Simulation summary

| Compound | Space group | System | Method | Lattice constant a [Å] | Lattice constant c [Å] | Density [g/cm³] | Mean distance to the nearest neighbour [Å] | Mean distance from the Al site to its 6 nearest neighbours [Å] |
|---|---|---|---|---|---|---|---|---|
| CdAl2SnO6 | P-6m2 | at 9 GPa | DFT-r2SCAN | 3.321 | 12.05 | 5.499 | 1.963 | 2.100 |